a-InGaZnO (In:Ga:Zn = 2:1:2), Zn atom (bonded to 4 O; 3.48 Å from the defect) at an O vacancy (charge +2; the missing O was bonded to 3 In; nearest metals In at 2.3 Å, In at 2.4 Å, In at 2.5 Å, Zn at 3.2 Å and In at 3.4 Å) | r²SCAN (remark: not checked against measurements; a learned potential made the glass; includes a lasting rearrangement of the glass; without the cell's charged background, about 0.2 eV higher per unit of positive charge; with the core hole its sign may differ) | initial-state Zn 1s core-level binding energy shift relative to the Zn average in the defect-free film: 0.41 eV | initial-state Zn 1s core-level shift (CLS) from the same atom's binding energy in the pristine structure: 0.24 eV
α-cristobalite SiO₂(101) surface with 4.9 single silanol groups per nm², band of the O-H stretch of weakly hydrogen-bonded OH bonded to Si (the lower in wavenumber of 2 such; 2 modes per cell) at the reacting site before the step O-H* + SiMe3(OEt) → O-SiMe2(OEt)* + CH4, 1.6 nm² cell | r²SCAN+rVV10 (remark: such values missed their lab check in r2SCAN+rVV10) | intensity-weighted mean harmonic frequency: 3696 1/cm | harmonic wavenumber ν̃ of the deuterated analogue (D instead of H): 2692 1/cm
O vacancy near the interface of SiO₂ on Si₀.₂₅Ge₀.₇₅(001) at its own lattice constant, 1.6 Å into the amorphous SiO2 from interface 2, at a site bonded to 2 Si | HSE06 (remark: one site in one model; this method missed its lab check) | Fermi contact coupling of 29Si at the atom carrying the most spin, charge state +1: -664.2 MHz
silicon adatom on palladium (111) | GGA-PBEsol | shortest distance to an Pd atom at the most stable adsorption site: 2.26 angstrom | height h at the preferred adsorption site, above the top atom of the clean surface: 1.58 angstrom | Bader partial charge at the energetically preferred site: 1.02 e | absolute Hirshfeld spin moment of the adatom at its most stable site: 0.00 μB | E(hcp) − E(fcc): -0.067 eV
the gas-phase dissociation MgH(NEt2) → MgH + NEt2 | B2GP-PLYP-D3(BJ)//ωB97X-D3(BJ) (remark: not checked against measurements) | bond dissociation energy at 0 K: 3.07 eV
a-InGaZnO (In:Ga:Zn = 2:3:1), O atom (bonded to 1 In, 2 Ga and 1 Zn; 2.79 Å from the defect) at interstitial H (charge -1; as H on metal; nearest metals Ga at 1.7 Å, In at 1.9 Å, Ga at 2.8 Å, Ga at 3.0 Å and Ga at 3.0 Å) | r²SCAN (remark: not checked against measurements; a learned potential made the glass; usually not the lowest form at this charge; without the cell's charged background, about 0.2 eV higher per unit of positive charge; with the core hole its sign may differ) | initial-state O 1s core-level binding energy shift relative to the O average in the defect-free film: 0.31 eV | initial-state O 1s core-level shift (CLS) from the same atom's binding energy in the pristine structure: 0.21 eV
amorphous Ga-Zn oxide (Ga:Zn = 5:1), O atom (bonded to 3 Ga; 3.04 Å from the defect) at interstitial H (charge +1; as a hydroxyl; nearest metals Ga at 2.3 Å, Ga at 2.3 Å, Ga at 2.5 Å, Ga at 3.3 Å and Ga at 3.3 Å) | r²SCAN (remark: such values missed their lab check; a learned potential made the glass) | C_Q(¹⁷O): 5.32 MHz | EFG tensor asymmetry: 0.19
Dy₂O₃ (space group Ia3̄, cubic), Er on the Dy site, on the 8a site with 6 O neighbours at a mean 2.28 Å, with the pure elements as reservoirs | r²SCAN with HSE06 band edges (remark: the guest's 4f shell is frozen; not checked against measurements) | midgap formation energy: -0.11 eV | preferred defect charge q with the electron chemical potential at mid-gap: 0.00 e